First-principles data

1. bare W(110) versus amorphous SiO2 with 4.1 OH per nm², initial uptake of trimethylaluminium with no inhibitor, precursor at 10 Pa: transition-state theory on optB88-vdW//r2SCAN+rVV10 (no better than guessing on published processes) (remark: r2SCAN+rVV10 missed its lab check on sticking probabilities; first steps on ideal surfaces, not a film's selectivity; one patch of a glass that a learned potential made; the slab has a lower form; this approach missed its lab check on selectivity; uptake on W(110) may be too high) log10 of the uptake rate on W(110) over that on SiO2 (150 °C) 0.0, log10 of the uptake rate on W(110) over that on SiO2 (250 °C) 0.0, log10 of the uptake rate on W(110) over that on SiO2 (350 °C) 0.0